Simulation summary

At the HSE06+SOC level, electrons in Sr4Al6O12Te [I-43m] shows a maximum power factor divided by relaxation time at room temperature of 2.5 ×10¹⁰ W/(m K² s), a maximum power factor divided by relaxation time at 600 K of 7.0 ×10¹⁰ W/(m K² s) and a maximum power factor divided by relaxation time at 900 K of 13 ×10¹⁰ W/(m K² s). According to r2SCAN+SOC, hole carriers in Zr3Sr2O8 [C2/m, monoclinic] has a maximum power factor divided by relaxation time at room temperature of 12 ×10¹⁰ W/(m K² s), a maximum power factor divided by relaxation time at 600 K of 19 ×10¹⁰ W/(m K² s) and a maximum power factor divided by relaxation time at 900 K of 21 ×10¹⁰ W/(m K² s). At the r2SCAN+SOC level, hole carriers in half-Heusler GaPtTa (remark: The undoped crystal's own electrons and holes change the coefficient by 10 μV/K or more up to 10¹⁸ per cm³ at 900 K, and the second set's often at heavier doping and lower temperature too. Those values hang on the gap, and on giving electrons and holes the same relaxation time. HSE06 gives these bands a gap of 1.49 eV) shows a peak thermoelectric power factor per relaxation time at room temperature for a thermopower magnitude of 100 μV/K or more of 20 ×10¹⁰ W/(m K² s). According to r2SCAN+SOC, hole carriers in galena (PbS) [Fm-3m, cubic] (remark: The undoped crystal's own electrons and holes change the coefficient by 10 μV/K or more up to 10¹⁸ per cm³ at 300 K, up to 10¹⁹ at 600 K and up to 10¹⁹ at 900 K, and the second set's often at heavier doping and lower temperature too. Those values hang on the gap, and on giving electrons and holes the same relaxation time. r2SCAN usually makes a gap too narrow. HSE06 gives these bands a gap of 0.29 eV) has a peak thermoelectric power factor per relaxation time at room temperature for a thermopower magnitude of 100 μV/K or more of 4.2 ×10¹⁰ W/(m K² s) and a peak thermoelectric power factor per relaxation time at 600 K for a thermopower magnitude of 100 μV/K or more of 20 ×10¹⁰ W/(m K² s).